With PET-OMAD-S (machine-learned potential), we obtain for a C54-TiSi2(010) slab (10.2 Å thick layer) an E_surf of 2.21 J/m^2.
Calculations on an orthorhombic MnFeGaBi(100) slab (Pmn21) (8.2 Å thick layer) with PBEsol yield an E_surf of 1.07 J/m^2.
With MACE-MPA-0 (machine-learned potential), we obtain for the (110) surface of Fe5CoNi4 (P2/m) (4.3 Å film) an E_surf of 2.29 J/m^2.
With vdW-DF-cx, we obtain for a rhombohedral PbCdSSe(11-20) slab (R3m) (8.2 Å thick layer) (remark: doubtful: it includes the strain energy of another functional's geometry) an E_surf of 0.61 J/m^2.
With LDA, we obtain for a tetragonal NiCuAl(100) slab (I4mm) (7.3 Å thick layer) (remark: doubtful: it includes the strain energy of another functional's geometry) an E_surf of 2.30 J/m^2.
Calculations on a tetragonal BTaO4(110) slab (I41/amd) (8.8 Å thick layer) with PBE (remark: doubtful: it includes the strain energy of another functional's geometry) yield an E_surf of 1.41 J/m^2.
Calculations on the (010) surface of TiPdSi2 (Pmc21) (14.3 Å film) with PBEsol yield an E_surf of 1.57 J/m^2.
Calculations on a rhombohedral AgHf2N3(11-20) slab (R-3m) (9.8 Å thick layer) with PET-OMAD-S (machine-learned potential) yield an E_surf of 1.83 J/m^2.
Calculations on the (10-11) surface of Fe3Ni2 (R-3m) (9.9 Å film) with PBE (remark: doubtful: it includes the strain energy of another functional's geometry) yield an E_surf of 2.26 J/m^2.
Calculations on an orthorhombic Ga2AlAs3(010) slab (Imm2) (12.1 Å thick layer) with PET-OMat-S (machine-learned potential) yield an E_surf of 0.56 J/m^2.
Calculations on the (010) surface of Cd3SSeTe (Imm2) (6.6 Å film) with PW91 (remark: doubtful: it includes the strain energy of another functional's geometry) yield an E_surf of 0.29 J/m^2.
Calculations on the (010) surface of ZrTiSi4 (Amm2) (3.6 Å film) with PBE yield an E_surf of 1.93 J/m^2.
With PBE+D3, we obtain for the (11-20) surface of InAlO3 (R3c) (5.2 Å film) (remark: doubtful: it includes the strain energy of another functional's geometry) an E_surf of 1.35 J/m^2.
Calculations on an orthorhombic WMoGeSi3(010) slab (Amm2) (6.8 Å thick layer) with RPBE (remark: doubtful: it includes the strain energy of another functional's geometry) yield an E_surf of 1.96 J/m^2.
Calculations on a tetragonal CoAgCu(110) slab (I4mm) (9.2 Å thick layer) with EAM (force field) yield an E_surf of 1.35 J/m^2.
With PBE, we obtain for a B27 FeB(001) slab (8.0 Å thick layer) an E_surf of 2.74 J/m^2.